When Ti₂N (titanium nitride) (P4/nmm, No. 129) is calculated with derived from our DFT code (r²SCAN) and from the RPA on formation and cohesion (on r²SCAN's orbitals), the random-phase approximation energy of formation relative to the DFT value is 0.111 eV per atom.
We ran derived from ABINIT (r²SCAN) and from the RPA on formation and cohesion (on r²SCAN's orbitals) on MgCd₃S₄ (magnesium cadmium sulfide) (P4̄3m, No. 215) and found that its random-phase approximation energy of formation relative to the DFT value is 0.01 eV per atom.
When Mg₂Pt₃Sn₂ intermetallic (P4̄m2, No. 115) is calculated with derived from VASP (r²SCAN) and from the RPA on formation and cohesion (on r²SCAN's orbitals), the random-phase approximation energy of formation relative to the DFT value is -0.005 eV per atom.
We ran derived from VASP (r²SCAN) and from the RPA on formation and cohesion (on r²SCAN's orbitals) on Li₂InO₂F (Pmmn, No. 59) and found that its random-phase approximation energy of formation relative to the DFT value is -0.007 eV per atom.
When Cu₂AlBSe₄ (I4̄, No. 82) is calculated with derived from our DFT code (r²SCAN) and from the RPA on formation and cohesion (on r²SCAN's orbitals), the random-phase approximation energy of formation relative to the DFT value is -0.09 eV per atom.
When Y₆MoO₁₂ (yttrium molybdenum oxide) (R3̄, No. 148) is calculated with derived from our DFT code (r²SCAN) and from the RPA on formation and cohesion (on r²SCAN's orbitals), the random-phase approximation energy of formation relative to the DFT value is 0.009 eV per atom.
We ran derived from our DFT code (r²SCAN) and from the RPA on formation and cohesion (on r²SCAN's orbitals) on chalcopyrite AgAlTe₂ and found that its random-phase approximation energy of formation relative to the DFT value is -0.042 eV per atom.
We ran derived from our DFT code (r²SCAN) and from the RPA on formation and cohesion (on r²SCAN's orbitals) on Hf₄AlC₃ (hafnium aluminum carbide) (P6₃/mmc, No. 194) and found that its random-phase approximation energy of formation relative to the DFT value is 0.026 eV per atom.